Simulation summary

1. 3C-SiC (space group F-43m), B on C's site next to a vacancy of C, in the lowest form on its migration path: r²SCAN (remark: not checked against measurements) V_rel (q = +1, EF = VBM) 4.4 Å^3, V_rel (q = +1, EF = CBM) 3.9 Å^3
2. perovskite phase of BaSnO₃, (001) film at +1% biaxial strain, space group Fmmm, pseudocubic axes a ≤ b: PBEsol (remark: the same calculation in r2SCAN+rVV10 missed its lab check; its symmetry isn't settled; r2SCAN+rVV10 missed a lab check of how strain shifts anatase's soft mode) soft-mode frequency along the a axis 124 cm-1, frequency of the b-polarised soft phonon 121 cm-1, soft TO mode frequency for E ∥ c 121 cm-1
3. a-Si₃N₄ with 4.3 NH₂/nm² and 4.3 NH/nm², reaction [C5H9O2]* + MoO2Cl2 → Cl* + [C5H9O2]MoO2Cl at a full inhibitor layer of pivalic acid (bound by tBuCOOH + NH2* → C5H9O2* + NH3; 3.4 per nm²), 1.16 nm² of surface per supercell: r²SCAN+rVV10 (remark: an unconfirmed saddle; one patch of a glass that a learned potential made; the slab has a lower form) transition-state Mo–O distance (reacting atoms) 2.26 Å, transition-state Cl–Si distance (reacting atoms) 2.54 Å, transition-state Mo–Cl distance (reacting atoms) 2.45 Å, transition-state O–Si distance (reacting atoms) 2.28 Å
4. gaseous (diisopropylamino)silane (SiH3(NiPr2)), Si atom (bonded to 3 H and N), isolated gas-phase molecule: r²SCAN ΔSCF on r²SCAN+rVV10 geometries Si 2p3/2 core-electron binding energy (CEBE) relative to vacuum after calibration to a single measured line 106.41 eV, Si 2p3/2 core-level shift with respect to Si bound to 4 H atoms in gaseous SiH₄ -0.69 eV, Si 2p3/2 BE shift, initial-state part (reference: Si bonded to 4 H in gas-phase SiH₄) -0.22 eV, final-state relaxation contribution to the Si 2p3/2 chemical shift from silicon bonded to 4 hydrogen atoms in the free SiH₄ molecule -0.47 eV
5. pristine (0001) facet of Co, ordered monolayer of the phosphonic acid C11H23O3P (R-PO(OH)2 → RPO3H* + ½ H2, R = undec-10-enyl), 1-molecule cell, 4.76 molecules/nm²: optB88-vdW on rev-vdW-DF2 geometries (remark: not checked against measurements) energy of reaction per attached molecule starting from the unfunctionalised substrate and the gas (negative if downhill) -2.97 eV
6. the gas-phase reaction BiH2(SiMe3) → BiH2 + SiMe3: a collision-limit estimate on r²SCAN-D4//PBE0-D3(BJ) (remark: not checked against measurements) maximum possible log10 k∞ at 200 °C, k∞ in s⁻¹ -5.5, maximum possible log10 k∞ at 300 °C, k∞ in s⁻¹ -1.5, maximum possible log10 k∞ at 400 °C, k∞ in s⁻¹ 1.4
7. amorphous InGaZnO₄ bearing 6.9 OH groups per square nanometer, O atom (in C3H8AlO2; bonded to H and Al) of the adsorbed product of the step O-AlMe(OiPr)* + H2O → O-Al(OH)(OiPr)* + CH4 (earlier: AlMe2(OiPr) monomer binds at O-H and loses Me as CH4), at a coverage of 0.86/nm²: HSE06 ΔSCF on r²SCAN+rVV10 geometries (remark: not checked against measurements; one small patch, and a learned potential made the glass; the surface is metastable, as it has a lower form; the product may have lower forms) O 1s core-level shift with respect to O bound to 2 H atoms in gaseous H₂O -3.30 eV
8. gas-phase dissociative electron attachment e⁻ + CuCp(CNMe) → Cu(CNMe)⁻ (as loosely held pieces) + Cp, CNMe: methyl isocyanide: B2GP-PLYP-D3(BJ)//ωB97X-D3(BJ) (remark: not checked against measurements) thermodynamic energy threshold E_thr at 0 K 3.20 eV
9. amorphous indium zinc oxide (5:1 In:Zn) with one O replaced by N, at an O site with original In–O bond lengths of 2.09, 2.14 and 2.19 Å: HISS (remark: a learned potential made the glass; not checked against measurements, and a related check on crystals missed; a single hole may be bound too weakly; one site in one model) donor ionization energy (+1/0) 0.04 eV, (0/-1) defect level below the bottom of the conduction band 0.16 eV, (+1/0) defect level above the top of the valence band 2.72 eV, acceptor ionization energy (0/-1) 2.60 eV
10. CH₃CHCHCH adsorbate on PtSi(011) with Si termination, indexed with axes b < a < c: optB88-vdW//rev-vdW-DF2 (remark: the same calculation in rev-vdW-DF2 missed its lab check) formation energy (reference species: CH₄(g), H₂(g)) 2.51 eV
11. Mg and Sn co-doped wurtzite AlN (4.17% and 4.17% of cation sites, respectively), no applied stress, one SQS realization with cell contents Al₄₄Mg₂Sn₂N₄₈: PBEsol (remark: not checked against measurements) lattice parameter a 3.138 Å, unit-cell edge c 5.021 Å
12. amorphous oxide with a metal composition of In:Ga:Zn = 3:2:1, O atom (bonded to 4 In; 3.50 Å from the defect) at interstitial H (charge -1; as H on metal; nearest metals Ga at 1.8 Å, In at 2.0 Å, Zn at 2.4 Å, In at 2.5 Å and Ga at 2.8 Å): r²SCAN (remark: not checked against measurements; a learned potential made the glass; usually not the lowest form at this charge; includes a lasting rearrangement of the glass; without the cell's charged background, about 0.2 eV higher per unit of positive charge; with the core hole its sign may differ) O 1s binding energy shift in the initial-state approximation, relative to the O mean in the pristine film -0.13 eV, initial-state O 1s core-level binding energy shift relative to the same atom in the defect-free structure 0.01 eV
13. As substituting for Si at the coincidence interface of Si-terminated CoSi2(111) with N-terminated WC-type TaN(0001), substituting on the most compressed Si site, one solute atom per 0.86 nm², matched at 7:12 surface cells, rotated by 10.9°, TaN strained by -2.2% and -2.2%: r²SCAN (remark: not checked against measurements; an idealized interface, with no sites tried inside the TaN; a lower structure may exist; the clean interface may be only metastable; the solute relaxes over 1 Å off that site) energy of the segregated solute minus that of the solute on a substitutional site in bulk CoSi₂ 0.73 eV
14. P in place of one Si atom in the top plane of the Si-terminated C49-TiSi2(021) surface, axes a < c < b: rev-vdW-DF2 (remark: this method missed its lab check on pure metals; the real surface would probably be partly covered by its own adatoms) P-on-Si defect formation energy E_f (chemical potentials: gas-phase PH₃ − 3/2 H₂ for P, elemental solid for Si) -1.38 eV, impurity segregation energy, E(this site) − E(same site type 5.4 Å deep) -0.75 eV
15. an isolated pair of neutral Sr and Mo atoms, lowest electronic state found, spin-unrestricted: scalar-relativistic r²SCAN (remark: the basis may hold a barely bound electron too tightly) S² expectation value at an internuclear distance of 0.35 Å 1.00
16. wurtzite BeO, tantalum-for-beryllium substitution (TaBe): DD-RSH-CAM nearest-neighbor Ta-O distance (charge state 0) 1.95 Å, distance of the Ta atom from the lattice site, charge 0 0.31 Å, nearest-neighbor Ta-O distance (charge state -1) 2.00 Å, distance of the Ta atom from the lattice site, charge -1 0.56 Å, nearest-neighbor Ta-O distance (charge state -3) 1.99 Å, distance of the Ta atom from the lattice site, charge -3 0.45 Å
17. undercoordinated C atom with three Si neighbours near the interface of 4H-SiC/SiO₂ on the polar faces of the 4H-SiC, 0.8 Å into the 4H-SiC from interface 2, the C face, (000-1), of 4H-SiC against SiO2, total charge 0, reaction: C-H + H2O → C-OH + H2: r²SCAN+rVV10 + transition-state theory with a kT/h prefactor (remark: one path at one site in one model; not checked against measurements) log10 of the forward rate constant (s⁻¹) from the ZPE-corrected barrier at 125 °C -37.4, log10 of the forward rate constant (s⁻¹) from the ZPE-corrected barrier at 400 °C -16.6, log10 of the ZPE-corrected reverse rate constant in s⁻¹ at 125 °C -10.6, log10 of the ZPE-corrected reverse rate constant in s⁻¹ at 400 °C -0.8
18. amorphous Al₂O₃ surface bearing 7.2 OH groups per nm², reaction O-H* + SnCl4 → O-SnCl3* + HCl, surface cell area 1.11 nm², p = 10 Pa: transition-state theory on ωB97M-V//r²SCAN+rVV10 (remark: r2SCAN+rVV10 missed its lab check on sticking probabilities; one patch of a glass that a learned potential made; other bonds change too; the adsorbed product is no minimum; the products lie above the transition state; the slab has a lower form) log10 of the site-normalized net reaction rate in s⁻¹ at 150 °C, with competing channels neglected 2.9, log10 of the site-normalized net reaction rate in s⁻¹ at 250 °C, with competing channels neglected 4.1, log10 of the site-normalized net reaction rate in s⁻¹ at 350 °C, with competing channels neglected 4.1, log10 of the site-normalized net reaction rate in s⁻¹ at 450 °C, with competing channels neglected 3.8
19. gas-phase dissociative electron attachment e⁻ + MoCpMe(CO)3 → MoMe(CO)3 + Cp⁻: B2GP-PLYP-D3(BJ)//ωB97X-D3(BJ) (remark: not checked against measurements) thermodynamic energy threshold E_thr at 0 K 2.64 eV
20. gaseous BFBr2, name: dibromofluoroborane: ωB97M-V//ωB97X-D3(BJ) IP_vert 11.00 eV, adiabatic ionisation energy 10.69 eV
21. atomic Ni adsorbed on Si-terminated NiSi2(111): RPBE//rev-vdW-DF2 (remark: the same calculation in rev-vdW-DF2 missed its lab check) formation energy with solid elemental Ni as reference -0.40 eV
22. Mo(110) with half a monolayer of O adsorbed at three-fold hollows in a (2×1) pattern, C atom (bonded to 2 H, C and Ga; one of 3 alike) of intact adsorbed GaEt3, at a coverage of 0.89/nm²: PBEsol ΔSCF on r²SCAN+rVV10 geometries (remark: its lab check passed, but had no case like this; at best metastable, as a reacted form is lower) BE(C 1s) relative to the Fermi edge with single-line experimental calibration 283.10 eV
23. gas-phase reaction WO2HI → WO2 + HI: r²SCAN-D4//PBE0-D3(BJ) (remark: not checked against measurements; the saddle lies below the separated products) single-step enthalpy barrier at 298 K 318.5 kJ/mol
24. Ru(CH₃CH) adsorbate on Ru(10-11): r²SCAN+rVV10//rev-vdW-DF2 (remark: the same calculation in rev-vdW-DF2 missed its lab check) energy of formation from Ru(s), CH₄(g) and H₂(g) 1.82 eV
25. aqueous-phase ligand substitution ([Cu(H₂O)₄]⁺ + CH₄N₂O → [Cu(CH₄N₂O)(H₂O)₂]⁺ + 2 H₂O), ligand, in any protonation state: urea: ωB97M-V/SMD//B3LYP-D4 with no outer waters (remark: this method missed its lab check; the method's mean absolute error on like measurements is 8.1 log units) log10 of the complex formation constant at 25 °C 1.4, ΔrG⦵(25 °C) -8.1 kJ/mol
26. I atom loss from gaseous SiFI₂ to form SiFI: PBE0-D3(BJ)//ωB97X-D3(BJ) (remark: not checked against measurements) D_0 1.63 eV
27. Nb₃Cl₈ (space group P-3m1): r²SCAN+rVV10//rev-vdW-DF2 (remark: open d shells are described poorly without a U; only collinear orders in a small cell were searched) net magnetic moment per f.u. 0.00 μB, largest atomic magnetic moment 0.25 μB
28. cubic diamond (C), migration of the germanium interstitial, path: the lowest for long-range travel, charge 0: HSE06 (remark: a change of spin could lower the barrier; the same calculation in r2SCAN missed its lab check) lowest eigenvalue of the saddle-point elastic dipole tensor relative to the orientation-averaged ground state (positive for lattice expansion) -41.2 eV, ΔP2 (ΔP1 ≤ ΔP2 ≤ ΔP3), principal values of the saddle-point elastic dipole minus the orientation-averaged ground-state dipole, positive = expansive 13.9 eV, highest principal value of the activation elastic dipole tensor (saddle point minus orientation-averaged ground state, positive for expansion) 37.3 eV
29. gas-phase dissociative electron attachment e⁻ + InMe3(NH3) → InMe3⁻ + NH3: B2GP-PLYP-D3(BJ)//ωB97X-D3(BJ) (remark: not checked against measurements) thermodynamic energy threshold E_thr at 0 K 0.43 eV
30. otherwise unpassivated In₀.₅Ga₀.₅As(110) surface, reaction CH3* + H* → CH4(g) (recombinative desorption) at two bonded surface atoms (Ga-CH3 and As-H), slab model with a 1.46 nm² lateral cell: ωB97M-V//r²SCAN+rVV10 (remark: r2SCAN+rVV10 missed its lab check on barriers; a higher saddle may lie on the way; one random arrangement of the alloy) E_act 1.77 eV, Ea,rev (from adsorbed products) 2.14 eV
31. alpha-quartz SiO₂ (space group P3₂21), boron–copper complex (B_Si–Cuᵢ), charge +1, spin 1/2, about C1 symmetry, nucleus: B with 4 O at 1.39 to 1.59 Å and 1 Cu at 2.53 Å, part of the defect, 2.53 Å from the atom with the most spin: PBEsol on HSE06 geometries ¹¹B isotropic HFCC -3.42 MHz, A_dip(¹¹B) (A∥ = A_iso + 2A_dip) 1.06 MHz, boron-11 quadrupole coupling constant (QCC) -1.59 MHz, ∫(ρ↑ − ρ↓) dV over the atom's Voronoi cell -0.002 electrons
32. adsorbed cyclo[CH₂CH₂CH₂CH₂CH₂CH₂CH₂CH₂] on the Si-terminated IrSi(011) surface (axes b < a < c): rev-vdW-DF2 (remark: this method missed its lab check) Ead (negative = bound) -0.64 eV, formation energy (reference species: CH₄(g), H₂(g)) 4.83 eV